Computed values

Mo1 O6 W1 (Pmc2$_1$), 2D sheet, 2 ML | r²SCAN+rVV10 | cleaving energy 0.45 J/m2
GeBiSbTe4 (R3m), sheet, 2 layers | vdW-DF-cx (remark: doubtful: the gap is so narrow that the bands may be crossed or inverted) | calculated min. direct gap 0.034 eV [lab value: bulk GeBiSbTe4 (trigonal, R-3m): band gap 0.2 eV]
TiTaSi4, (110) film, about 8 Å thick (on the ordered crystal's own axes), with Ge for the outermost Si | r2SCAN | vacuum work function 4.25 eV
Mo1 N2 Ta1 (P3) | r2SCAN | length of lattice vector a 5.170 Å | c-axis length 5.759 Å